First-principles data

crystal; method; remark; result
CH3NH2* → CH3NH* + H* on the Si-terminated Mo3Si(110) surface; rev-vdW-DF2; -; "N-H bond length in the transition state (breaking bond) 1.55 angstrom; ν_imag of the transition state (magnitude, slab frozen) 1279 cm^-1; net atomic Bader charges summed over the adsorbate in the transition state -0.58 e; zero-point energy contribution to the forward activation barrier -0.27 eV"
RhSi(011) surface process NH3* + I* → NH2* + HI* (terminating layer Si, MnP-type crystal, axis order b < a < c); rev-vdW-DF2; -; "N-H bond length in the transition state (breaking bond) 3.17 angstrom; length of the forming H-I bond in the transition state 1.65 angstrom; ν_imag of the transition state (magnitude, slab frozen) 80 cm^-1; net atomic Bader charges summed over the adsorbate in the transition state -0.70 e; zero-point energy contribution to the forward activation barrier -0.22 eV"
loss of one H atom from adsorbed CH3CNHC to the Rh(111) surface, leaving CH3CNC* and H*; rev-vdW-DF2; -; "N-H bond length in the transition state (breaking bond) 1.51 angstrom; ν_imag of the transition state (magnitude, slab frozen) 1093 cm^-1; net atomic Bader charges summed over the adsorbate in the transition state -0.40 e; zero-point energy contribution to the forward activation barrier -0.21 eV"
Mo(NH3)Br3* dissociation to Mo(NH2)Br3* and H* on the Mo/N termination of β-Mo2N(001); rev-vdW-DF2; the barrier may be far too high, as the path may not begin at the reactant's lowest pose; "N-H bond length in the transition state (breaking bond) 1.35 angstrom; ν_imag of the transition state (magnitude, slab frozen) 1163 cm^-1; net atomic Bader charges summed over the adsorbate in the transition state -0.93 e; zero-point energy contribution to the forward activation barrier -0.17 eV"